| Formula | Case | Theory | Remark | Result |
|---|---|---|---|---|
| an O vacancy holding one H in amorphous InGaZnO4 (cooled at 3 K/ps) | charge +1, with H bonded to Ga at 1.61 Å, Zn at 1.72 Å, and 2.54 Å from the nearest O | r²SCAN | a learned potential made the glass; this method's wavenumbers just missed their lab check | harmonic ν_max of H 1933 cm-1; net atomic charge of H from Bader analysis -0.46 e |
| amorphous SiO2 with 4.1 OH per nm² | band of the O-H stretch of hydrogen-bonded OH bonded to Si (the higher in wavenumber of 2 such; 2 modes per cell), 1.5 nm² cell | rev-vdW-DF2 | not checked against measurements; one small patch, and a learned potential made the glass | integrated IR absorption intensity per cell, polarised along the surface normal 21 km/mol |